crystal  symmetry  case  method  remark  calculated E_gap [eV]
rhombohedral MnPtTe  R3m  under uniaxial strain of -1% in the [1-100] direction  HSE  -  0.00
monoclinic TiSi2O6  C2  under uniaxial strain of +1.2% in the [010] direction  HSE  -  6.03
cubic Sc2GeO4  Fd-3m  at 16 GPa  HSE  -  2.69
trigonal Ga2Al4As5P  P3m1  -  GW (G₀W₀@HSE06)  -  2.24
trigonal Na2MoF6  P-31m  biaxial ε_∥ = +1.5%, (10-10) plane  r²SCAN  doubtful  0.56
orthorhombic Hf2ZrTi3Sn3  Amm2  -  BEEF-vdW  -  0.00
Ta3Co7RuAl  P3m1  -  GGA-PBEsol  -  0.00
tetragonal CrCoPt2  P4/mmm  under biaxial strain of +4.5% in the (001) plane, other dimensions fixed  HSE  -  0.00